Sc5Al2N7 (R-3m) | PET-OMAD-S (machine-learned potential) | average volume per atom 10.3 Å³/atom
KAlSbH (R3m) | DFT-PBEsol | average volume per atom 25.5 Å³/atom
Sn<sub>3</sub>C<sub>5</sub> (P-43m) | DFT (r2SCAN) | average volume per atom 13.0 Å³/atom
diniobium nitride (P6<sub>3</sub>/mmc) | DFT (LDA) | average volume per atom 13.0 Å³/atom
MgIrCuAl (F-43m) | DFT (r2SCAN) | average volume per atom 13.9 Å³/atom
Cu<sub>2</sub>CdSnS<sub>2</sub>Se<sub>2</sub> (C2), (001) in-plane biaxial strain of +0.75% | DFT (r2SCAN) | average volume per atom 23.0 Å³/atom
MgRhAl (P-62m) | DFT-PBEsol | average volume per atom 16.0 Å³/atom
In<sub>2</sub>GaAs<sub>3</sub> (P3m1) | DFT-PBEsol | average volume per atom 26.4 Å³/atom